compound  symmetry  functional  remark  minimum optical phonon frequency ω_min at the Γ point (imaginary modes negative) [1/cm]
ordered Mg0.2Cd0.2Hg0.6S  R3m  GGA-PBEsol  -  19.89
ordered Cd0.8Hg0.2Se  R3m  Stillinger-Weber (force field)  -  35.13
Nb3W  R-3m  PET-MAD-S 1.6 (machine-learned potential)  -  119.9
GeSiS3  P2_1/c  rVV10  -  52.93
La6GaSb2  P-62m  SevenNet-l3i5 (machine-learned potential)  -  39.78
Mg2NiBr6  C2/m  rVV10  -  51.61
Ta2Mn3Si  P6_3/mmc  PET-OMat-S (machine-learned potential)  -  75.46
BaPdAg2  R-3m  PET-MAD-S 1.6 (machine-learned potential)  -  44.79
Ti3Co2Au3  P-62m  EAM (force field)  -  43.85
V4ZnC2S  P-6m2  GGA-PBEsol  -  105.0
HfRh2Al5  I4/mmm  PET-MAD-S 1.6 (machine-learned potential)  -  107.7
ordered Mg0.6Zn0.4  Immm  DFT-LDA  -  85.03
TaPtCuZn  F-43m  PET-MAD-S 1.6 (machine-learned potential)  -  119.8
Co3Ni3Cu  P6_3/m  EAM (force field)  -  131.7
ZrCoCu2  I4/mmm  r2SCAN meta-GGA  -  138.2
MnNi3Ga  C2/c  PET-OMat-S (machine-learned potential)  -  99.79
La2CrGa6  Fm-3m  PET-OMat-S (machine-learned potential)  not the ground state  73.70
Nb2CuZn3  P6_3/mmc  MACE-MPA-0 (machine-learned potential)  -  86.42
FeCo3Ni8  P-31m  MEAM (force field)  -  108.3
AuAg3In  R3m  GGA-PBEsol  -  39.03
BaSrZnP2  Cmc2_1  GGA-PBEsol  -  63.81
VW2GeSi5  Fmm2  GGA-PBEsol  -  128.9
Ti2TaCu6  P6/mmm  PET-MAD-S 1.6 (machine-learned potential)  -  41.32
CoCu6Al  R-3m  GGA-PBEsol  -  96.21